Calculated properties

Q: What does r2SCAN+rVV10 give for monoclinic KBaCaYTe4 (P2/m, no. 10)?
A: The enthalpy of formation is -1.82 eV per atom.

Task: estimate the rev-vdW-DF2 result for tetragonal CsZr3Te2 (P4/nmm, no. 129).
Answer: exfoliation energy normalised by in-plane area 10.8 meV/Å²

Q: What does r2SCAN give for eta-carbide Mo6Ni6C(111) surface (spin-restricted)?
A: The E_vac − E_F is 4.51 eV.

Task: estimate the r2SCAN result for tetragonal BaLaZr3Ru2SnS (P4/nmm, no. 129).
Answer: enthalpy of formation -1.06 eV per atom

Task: estimate the r2SCAN+rVV10 result for rhombohedral RbY2ZrO2N2 (R-3m, no. 166).
Answer: mass density 5.81 g/cc, cohesion energy 6.35 eV per atom and DOS at E_F 0.13 per eV per atom

Task: estimate the r2SCAN0 result for orthorhombic Cs15Ca16CrI16Br32 (Fmm2, no. 42).
Answer: mass density 3.80 g/cc and energy relative to the most stable decomposition products 23 meV per atom

Task: estimate the HSE06 result for GdVO4 (I41/amd).
Answer: theoretical smallest direct band-gap energy E_g,dir 4.52 eV

Q: What does r2SCAN give for the (211) surface of Lu2Sn2O7 (Fd-3m) (remark: may be polar)?
A: The γ_surf is 1.94 J/m2.